DFT results

compound & symmetry & system & functional & remark & result \\
\hline
Li₃LaP₂ & #164 & (011̄1) facet & r²SCAN & - & surface energy 0.67 J/m2 \\
luzonite-type In₀.₇₅Ga₀.₂₅As & #215 & (100) facet & RPBE & relaxed again to a volume 9% larger than its try's & adsorption energy of H by RPBE 0.45 eV \\
Sr4Sn11MoO16 & P1 & - & r2SCANh & - & volume 18.5 Å³/atom \\
Cd11Pd(CN2)12 & C2/m & - & B3LYP & the magnetic order is undecided & net magnetic moment 0.04 μB/atom \\
HoRhSn & #189 & - & r²SCAN & - & bulk modulus 119 GPa \\
Na₄Mn₂Si₃O₁₀ & #15 & neutral O-site vacancy & r2SCAN+U & - & change of the net moment by a vacancy 0.00 μB \\
YTiSi & #129 & - & optB86b-vdW & - & formation energy -0.69 eV/atom \\
α-Ni₂SiO₄ & - & (100) facet & r²SCAN & - & adsorption energy of F by r2SCAN 0.386 eV \\
K6HgSe4 & P63mc & - & a fit to the RPA's screening (on r2SCAN's bands) & - & inverse range of the screening 1.13 Å⁻¹ \\
CaHf(BO₃)₂ & #148 & (011̄2) facet & r²SCAN & - & surface energy 0.81 J/m2 \\
Ni₃₁Si₁₂ & #150 & (0001) facet, ISPIN = 1 & r²SCAN & - & surface energy 2.11 J/m2 \\
Pt2Cd & Fd-3m & - & r2SCAN+rVV10 & - & density 15.96 g/cm³; energy above competing phases 100 meV/atom; cohesive energy 4.72 eV/atom; states at Fermi level 0.70 per eV per atom \\
Sc₂In₄O₉ & #165 & - & r²SCAN & - & elongation of the equilibrium shape 1; flatness of the equilibrium shape 1.071; share of the equilibrium shape on its main form of face 49 %; mean surface energy of the equilibrium shape 1.42 J/m²; formation energy of a 5 nm particle -2.338 eV per atom; sphericity of the equilibrium shape 0.94 \\
CoCuSb₂ & #164 & (011̄1) facet & r²SCAN & - & surface energy 0.92 J/m2 \\
Ca₁₂ZrTi₁₁(BO₃)₂₄ & #2 & - & r²SCAN & - & net magnetic moment 0.00 μB/atom \\
Ti5NbC3 & C2/m & - & r²SCAN & 72% if the elements aren't told apart & share of the equilibrium shape on its main form of face 48 % \\